cesium copper sulfide (CsCuS) in Cmcm | r2SCAN+rVV10 | volume per atom: 32.6 Å^3/atom